Within r²SCAN, orthorhombic BaSrMgZnN in Pmmm, orthorhombic (1 + 1 superlattice) is found to have a formation energy from the elements of -0.34 eV/atom. Within EAM (force field), TaPd2Ni in I4/mmm (remark: doubtful: it relaxed to a cell whose proportions differ from the given one's by over 8%) is found to have a Voigt–Reuss–Hill shear modulus of 35.98 GPa, a VRH Young's modulus of 102.2 GPa, an elastic stiffness c11 of 258.0 GPa, an elastic stiffness c12 of 254.0 GPa, an elastic stiffness c13 of 165.2 GPa and an elastic stiffness c33 of 252.4 GPa. Within PET-OMat-S+D3(BJ) (machine-learned potential), trigonal MgZnO2 in P3m1, trigonal (3 + 3 superlattice) is found to have a bulk modulus B_0 of 125 GPa. orthorhombic HfO2 in Pmn2_1, orthorhombic was studied in RS-DDH+SOC, where its computed bandgap equals 5.90 eV. In the lab, HfO2 (phase not stated) shows a band gap of 6.0 eV. Within HSE06, tetragonal La2Lu2SiGeO in I4mm, tetragonal (1 + 1 superlattice) is found to have a density of states within about 0.4 eV of the Fermi energy of 0.603 states/eV per atom. Within HSE06, cubic Nb6GeSb in Pm-3, cubic (1 + 1 superlattice) is found to have a density of states within about 0.4 eV of the Fermi energy of 0.837 states/eV per atom. Within BLYP, rhombohedral Nb2Ta2Co6AgIr in R3m, rhombohedral (1 + 1 superlattice) is found to have a density of states within about 0.4 eV of the Fermi energy of 1.346 states/eV per atom. Within HSE06, ε-Cu3Sn in Pmmn, orthorhombic is found to have a density of states within about 0.4 eV of the Fermi energy of 0.214 states/eV per atom. tetragonal MoWB2O8 in P-4, tetragonal (2 + 2 superlattice) was studied in PBEsol, where its V/N equals 16.1 Å^3/atom. Within r²SCAN, tetragonal WFePt2 in P4/mmm, tetragonal is found to have a longitudinal wave velocity of the polycrystalline aggregate of 4.883 km/s, an isotropic aggregate V_S of 2.698 km/s and an elastic-constant Debye temperature T_D of 366.2 K. Within r²SCAN, orthorhombic CsAg2IBrCl in Pmmn, orthorhombic (2 + 2 superlattice) is found to have a formation energy from the elements of -1.06 eV/atom. Within EAM (force field), orthorhombic MoWPt4 in Pmmm, orthorhombic (1 + 1 superlattice) is found to have a bulk modulus B_0 of 198 GPa. SiGeSe2S2 in P21 (2 + 2 superlattice) was studied in r2SCAN+D3(BJ), where its effective mass of electrons equals 0.86 mₑ. Within PET-OMat-S (machine-learned potential), orthorhombic LaNiSnSi in Cmcm, orthorhombic is found to have a formation energy from the elements of -0.74 eV/atom. Within HSE06, tetragonal SrY2H8 in P4/mmm, tetragonal is found to have a computed bandgap of 0.36 eV. monoclinic ZrSnS2TeSe in Pm, monoclinic (1 + 1 superlattice) was studied in LDA (remark: doubtful: it includes the strain energy of another functional's geometry), where its formation energy from the elements equals -0.83 eV/atom.